DFT results

[r²SCAN+rVV10] bare (0001)-oriented slab of hexagonal La2O3, Cl atom (bonded to 3 La of the surface) of the adsorbed product of the step MoO2Cl2 → MoO2Cl* + Cl*, coverage 0.83 per nm² (remark: the product may have lower forms): shortest Cl–La_surf bond distance = 2.89 Å, maximum bond length r_max(Cl–La_surf) = 3.01 Å, perpendicular height above the outermost heavy atom of the adsorbate-free substrate = 1.0 Å